First-principles data

| formula | case | theory | remark | log10 of the uptake rate on oxidised Cu over that on SiO2 (150 °C) | log10 of the uptake rate on oxidised Cu over that on SiO2 (250 °C) | log10 of the uptake rate on oxidised Cu over that on SiO2 (350 °C) |
|---|---|---|---|---|---|---|
| Cu with native oxide, represented by Cu2O(100) bearing 5.6 bridging OH/nm², compared to a-SiO2 bearing 4.1 OH/nm² | initial uptake of tetrakis(dimethylamido)molybdenum with no inhibitor, precursor gas at 10 Pa | transition-state theory on optB88-vdW//r2SCAN+rVV10 (no better than guessing on published processes) | r2SCAN+rVV10 missed its lab check on sticking probabilities; first steps on ideal surfaces, not a film's selectivity; one patch of a glass that a learned potential made; the slab has a lower form; this approach missed its lab check on selectivity; uptake on SiO2 may be too high | 0.0 | -0.8 | -1.7 |